PBEsol gives monoclinic Ni5O8 [C2/m, no. 12] (remark: not the ground state; doubtful: the moment doesn't fit the electron count, so bands are partly filled on this k-mesh) a density of states within about 0.4 eV of the Fermi level of 0.517 states/eV per atom, a spin polarisation near the Fermi level of -16.31 % and a largest spin moment on one atom of 0.977 μB.
HSE06 gives the tetragonal CaPt2AlGe (100) surface [P4/nmm, no. 129] (6.1 Å film) a calculated band gap of 0.0 eV.